Simulation summary

Q: What does HSE06 give for SnAs2O7 [P63/m]?
A: The ΔH$_{f}$ is -1.38 eV/atom.

Q: What does N12 give for Hf5Ag3 [P4/mmm]?
A: The ΔH$_{f}$ is -0.02 eV/atom.

Q: What does EV93 give for Al4B3Sb3As4 [R3m]?
A: The calculated energy gap is 0.00 eV.

Q: What does HSE06 give for ScPt$_{2}$Hg intermetallic [P4/mmm] (remark: doubtful: it includes the strain energy of another functional's geometry)?
A: The ΔH$_{f}$ is -0.83 eV/atom.

Task: estimate the r²SCAN+D3(BJ) result for calcium cadmium oxide (Ca$_{2}$CdO$_{3}$) [Immm] (remark: doubtful).
Answer: directional harmonic mean hole mass ⟨1/m$_{h}$*⟩⁻¹ 1.145 m0

Task: estimate the PBEsol+SOC result for Mn [Im-3m] (pressure: 10 GPa) (remark: doubtful).
Answer: total magnetic moment per atom 0.54 Bohr magnetons per atom

Task: estimate the BLYP result for Ti6O [P-31c] (+2% biaxial strain in the (0001) plane).
Answer: N(E) within ~0.4 eV of E$_{F}$ 0.938 states/eV per atom

Q: What does PBEsol give for Ca$_{3}$AsClBr$_{2}$ [P4/mmm]?
A: The directional harmonic mean hole mass ⟨1/m$_{h}$*⟩⁻¹ is 0.350 m0.

Q: What does r2SCAN give for Ta$_{3}$Ir$_{2}$ intermetallic [P4/mmm]?
A: The calculated density is 18.72 g/cm3, the nearest-neighbor distance averaged over all atoms is 2.793 angstrom, the lattice constant a is 2.885 angstrom, the c-axis lattice parameter is 19.77 angstrom and the Ta-site bond distance averaged over the first neighbor shell is 2.903 angstrom.

Q: What does r2SCAN give for MgZn4Se2Te3 [R3m]?
A: The electron effective mass m* is 0.14 m0.

Task: estimate the HSE06+D3(BJ) result for SnPt$_{2}$S$_{2}$Se$_{4}$ [P3m1] (uniaxial strain ε = -0.75% along [0001]).
Answer: N(E) within ~0.2 eV of E$_{F}$ 0.051 states/eV per atom, energy difference ΔE with respect to the unstrained lattice 0.142 meV atom⁻¹ and uniaxial stress (+ tensile, − compressive) -0.265 GPa

Task: estimate the r2SCAN result for MgSnC$_{2}$N$_{4}$ [R-3m].
Answer: Θ$_{D}$ (elastic) 336.4 K

Task: estimate the r2SCAN result for W$_{2}$Pt$_{2}$AlCu intermetallic [P2$_{1}$/m] (-2% (001) biaxial strain).
Answer: volume per atom 14.4 Å³/atom

Q: What does PBEsol give for Nb15V [Cmmm]?
A: The N(E) within ~0.4 eV of E$_{F}$ is 1.406 states/eV per atom.

Task: estimate the mBEEF result for TiTaIrNi5 [Pmm2] (-1% biaxial strain in the (010) plane) (remark: doubtful: the average over energy may be far from the value at the Fermi level itself, and can even change the other way).
Answer: N(E) within ~0.2 eV of E$_{F}$ 0.325 states/eV per atom

Q: What does SCAN+rVV10 give for ZrTaSTe$_{3}$ [P3m1] (+3% (0001) biaxial strain)?
A: The N(E) within ~0.2 eV of E$_{F}$ is 0.628 states/eV per atom, the energy difference ΔE with respect to the unstrained lattice is 12.84 meV atom⁻¹ and the direction-averaged in-plane stress σ$_{ip}$ (positive for tension) is 2.697 GPa.

Task: estimate the SevenNet-l3i5 (machine-learned potential) result for Ba$_{2}$Cu$_{2}$AsSbF$_{2}$ [P4mm].
Answer: ΔH$_{f}$ -1.72 eV/atom

Q: What does r2SCAN give for barium ruthenium oxide (Ba$_{2}$Ru$_{3}$O$_{8}$) [C2/m]?
A: The volume per atom is 14.8 Å³/atom.

Task: estimate the PBEsol result for vanadium molybdenum sulfide (V$_{2}$MoS$_{8}$) [Cmm2].
Answer: volume per atom 25.4 Å³/atom

Q: What does PBEsol give for SnSiP$_{2}$ [I-42d]?
A: The volume per atom is 20.7 Å³/atom.

Q: What does PBEsol give for Ta6FeC3S6 [C2/m]?
A: The ⟨d⟩ from the Fe site to its 6 NNs is 2.270 angstrom.

Task: estimate the AM05 result for magnesium cadmium zinc telluride (MgCd$_{2}$ZnTe$_{4}$) [P-42m].
Answer: elastic stiffness constant C$_{33}$ 56.68 GPa, elastic stiffness constant C$_{44}$ 20.20 GPa, isotropic Poisson ratio (VRH) 0.349, longitudinal wave velocity of the polycrystalline aggregate 3.476 km/s, aggregate shear-wave velocity V$_{S}$ 1.676 km/s and Θ$_{D}$ (elastic) 175.7 K

Task: estimate the PBEsol result for CsRbNaYCl$_{6}$ [F-43m] (-1.6% (001) biaxial strain) (remark: without LO-TO splitting).
Answer: highest phonon wavenumber at q = 0 (without LO–TO splitting) 300 cm⁻¹

Q: What does SevenNet-0 (machine-learned potential) give for MgTaOs$_{2}$ intermetallic [P4/mmm] (remark: doubtful: it relaxed to a cell whose proportions differ from the given one's by over 8%)?
A: The ΔH$_{f}$ is -0.25 eV/atom.

Task: estimate the HSE06 result for Ge$_{2}$Sn$_{3}$ZnO$_{6}$ [P4mm] (remark: doubtful: it includes the strain energy of another functional's geometry).
Answer: ΔH$_{f}$ -1.08 eV/atom

Q: What does SevenNet-0 (machine-learned potential) give for Ir$_{5}$Ni intermetallic [Cmmm]?
A: The bulk modulus K is 318 GPa.

Q: What does HSE06 give for Cr4InTe8 [F-43m] (spins parallel)?
A: The calculated energy gap is 0.00 eV.

Q: What does SevenNet-l3i5 (machine-learned potential) give for GaAlAs2 [Pmc21]?
A: The ΔH$_{f}$ is -0.42 eV/atom.

Task: estimate the mBJ result for strontium lutetium niobium oxide (Sr$_{2}$LuNbO$_{6}$) [C2/m] (lattice fixed to that of Sr$_{2}$LaNbO$_{6}$).
Answer: calculated energy gap 4.07 eV

Task: estimate the MGGAC result for cesium titanium selenide (CsTiSe$_{2}$) [C2/c] (-1% (100) biaxial strain).
Answer: total magnetic moment per atom 0.25 Bohr magnetons per atom

Task: estimate the LDA result for KNi2S2 [I4/mmm].
Answer: N(E) within ~0.2 eV of E$_{F}$ 1.162 states/eV per atom

Task: estimate the r2SCAN result for barium iridium zinc selenide (Ba$_{2}$IrZnSe$_{6}$) [Fm-3m].
Answer: volume per atom 25.8 Å³/atom